| compound | space group | method | remark | highest phonon wavenumber at q = 0 (without LO–TO splitting) [cm⁻¹] |
|---|---|---|---|---|
| TiTaWC3 | P-6, #174 | DFT-PBEsol | without LO-TO splitting | 675 |
| V3Ti | Cmcm, #63 | DFT-PBEsol | without LO-TO splitting | 268 |
| GaNaP2Se3S3 | P1, #1 | HSE06+D3 | without LO-TO splitting | 570 |
| GaAgPdCa | R3m, #160 | PET-OMAD-S (machine-learned potential) | without LO-TO splitting | 202 |